{"compound": "aphthitalite (K1.5Na0.5SO4)", "system": "P = 2.5 GPa", "method": "PBEsol", "lattice parameter along the a axis [Å]": 5.555, "c-axis length [Å]": 7.150, "volumetric mass density [g/cc]": 2.889, "⟨d_NN⟩ [Å]": 1.785, "smallest first-neighbour distance of potassium [Å]": 2.531, "maximum distance from K to its first-shell neighbors [Å]": 2.812, "lab value": "K1.5Na0.5SO4 (glaserite, P-3m1) at ambient pressure: density = 2.697 g/cm³; K1.5Na0.5SO4 (P-3m1) at ambient pressure: a = 5.67, c = 7.34 Å"}